Calculations on Mn diffusion along the Σ9 (111)/(-1-15)[1-10] asymmetric tilt grain boundary in fcc Cu with RPBE (remark: the same calculation in r2SCAN missed its lab check; metastable, as the host can rebuild around the defect) yield a migration barrier of the pair of substitutional Mn and a vacancy on Cu sites (along [1-10]) of 0.60 eV. With rev-vdW-DF2, we obtain for Mn diffusion along the coincidence interface of Cu(111) with two sheets of 2H-MoS2 (19:12 coincidence cell, rotation angle 6.6°, MoS2 strained by -0.2% and -0.2%) (remark: the same calculation in r2SCAN missed its lab check; an idealized interface) a migration barrier of the pair of substitutional Mn and a vacancy on Cu sites (along [-101]) of 0.85 eV, a migration barrier of the pair of substitutional Mn and a vacancy on Cu sites (along [1-21]) of 0.85 eV, a migration barrier of the Mn interstitial or interstitialcy (along [-101]) of 1.18 eV and a migration barrier of the Mn interstitial or interstitialcy (along [1-21]) of 1.18 eV.